DFT results

Within DD-r2SCANH with spin-orbit coupling, chalcopyrite AgGaSe2 is found to have a computed Eg of 1.53 eV. In experiments on it, the band gap is 1.83 eV.
Within r2SCAN meta-GGA, Cu2SiTe4Zn in I-4 (temperature: 300, grain: 50) is found to have a κph ∥ c (300 K, BTE, r2SCAN) of 7.72 W/(m·K) and a bulk-normalised phonon thermal conductivity κph/κph,bulk at grain size d = 50 nm and T = 300 K (r2SCAN) of 35.5 %.
InSn3Te4 in P4/mmm was studied in r2SCAN+rVV10, where its modulus of elasticity in shear equals 25 GPa and its Young's modulus E equals 63 GPa.
Cd3ZnS4 in P-43m was studied in r2SCAN+rVV10, where its compression modulus equals 67 GPa.
BeCu2S4Si in I-42m was studied in an optimally tuned hybrid (PBE-based), where its tuned short-range Hartree–Fock exchange fraction equals 24.3 % and its Wannier spread Ω of the orbital used for tuning equals 3.42 Å².
Within HSE06 hybrid DFT, Ga2GeO7Sr2 in P21 (temperature: 300) is found to have a c-axis lattice thermal conductivity at 300 K from the Boltzmann transport equation with HSE06 of 2.06 W/(m·K).
IrMnSi in Pnma was studied in Meep, on r2SCAN, where its wire-grid polarisation extinction ratio for 365 nm light equals 33.7 dB and its transmittance of the wire-grid polariser at a wavelength of 365 nm equals 64 %.
Heusler Cu2InTb was studied in r2SCAN, with independent particles, where its extinction coefficient κ of the film at a wavelength of 365 nm equals 2.33 and its film refractive index at 365 nm equals 2.53.